Computed values

crystal, symmetry, case, measured, theory, result
trigonal AsGaGeSe, "P3m1, No. 156", -, -, r2SCAN+rVV10 shifted to the HSE06 gap, refractive index extrapolated to infinite wavelength 3.07; high-frequency relative permittivity 9.41; index of refraction at 589 nm 3.52; long-wavelength Δn 0.099; birefringence at 589 nm 0.145; direct absorption onset at α = 1 μm⁻¹ 1.44 eV
Hf2Pd9Al, P4/mmm, -, -, r2SCAN meta-GGA, imaginary part of the interband dielectric function at 3 eV 19; imaginary part of the interband dielectric function at 5 eV 7.9
TiVW2, F-43m, -, -, r2SCAN meta-GGA, optical absorption per unit volume of a small spherical particle in water between 400 and 700 nm 12 μm²/μm³; optical absorption per unit volume of a small spherical particle in water between 700 and 1350 nm 5.2 μm²/μm³
tetragonal IrRh4Sc5, "P4/mmm, No. 123", 193Ir nuclear gamma resonance (NGR) spectrum, -, r2SCAN meta-GGA, Ir isomer shift relative to Ir metal 1.15 mm/s
GdAg2, I4/mmm, -, -, r2SCAN meta-GGA, imaginary part of the interband dielectric function at 3 eV 6.8; imaginary part of the interband dielectric function at 5 eV 6.4
cubic AlCl6NaRb2, "Fm-3m, No. 225", -, -, HSE06 hybrid DFT, calculated E_g (direct) 5.71 eV; calculated SOC-corrected band gap 5.69 eV
orthorhombic Cl4GaNa, "P212121, No. 19", -, -, r2SCAN+rVV10, average net Bader charge per Na atom 0.90 e; average net Bader charge per Ga atom 1.66 e; average net Bader charge per Cl atom -0.64 e
Sr3Pd2Sb4, C2/m, -, -, r2SCAN+rVV10, modulus of rigidity 27.2 GPa; E 70.1 GPa; Poisson coefficient 0.29; theoretical density 6.26 g/cm³; hydrostatic bulk modulus 49.4 GPa; universal elastic anisotropy index 0.67
triclinic C21H12F3NO3, "P-1, No. 2", -, -, r2SCAN+rVV10, 2p orbital population per N atom (occupied states) 3.5; centre of gravity of the occupied N 2p states with respect to the top of the valence band -4.47 eV; 2p orbital population per F atom (occupied states) 5.1; centre of gravity of the occupied F 2p states with respect to the top of the valence band -7.14 eV
TiNbCu2Ge4, P4mm, -, -, r2SCAN meta-GGA, nearest-neighbour bond length d(Cu–Ge) 2.46 angstrom; d_NN(Ge–Ge) 2.59 angstrom; nearest-neighbour bond length d(Ti–Ge) 2.69 angstrom; nearest-neighbour bond length d(Nb–Ge) 2.72 angstrom
EuBr2, P4/n, -, density 5.44 g/cm³, r2SCAN+rVV10, modulus of rigidity 15.9 GPa; E 40.5 GPa; Poisson coefficient 0.27; theoretical density 5.65 g/cm³; hydrostatic bulk modulus 29.2 GPa; universal elastic anisotropy index 0.15
orthorhombic Cd(NO3)2·4H2O, "Fdd2, No. 43", -, -, r2SCAN+rVV10, energy separation between the two highest valence bands 0.00 eV
tetragonal Mo4TaV5, "P4/mmm, No. 123", -, -, r2SCAN meta-GGA, CIELAB lightness L* 81; CIE a* -2; CIELAB b* 3; C*_ab 3
rhombohedral BiCa2InO6, "R-3, No. 148", -, -, r2SCAN shifted to the HSE06 gap, calculated absorption threshold measured from the band-gap energy 0.31 eV; direct absorption onset at α = 10 μm⁻¹ 3.19 eV; α at 589 nm (direct transitions only) 0.00 per μm; limiting efficiency of a 0.5-micrometre-thick solar cell based on the direct absorption spectrum 7.7 %
orthorhombic BSnZr3, "Cmcm, No. 63", -, -, r2SCAN meta-GGA, 2p orbital population per B atom (occupied states) 2.6; E_F-referenced center of mass of the occupied B 2p partial DOS -1.92 eV
Ca3MgTe4, Cmmm, -, -, HSE06 hybrid DFT, calculated E_g (direct) 2.40 eV; calculated SOC-corrected band gap 1.93 eV; calculated lowest direct energy gap with spin–orbit effects 2.10 eV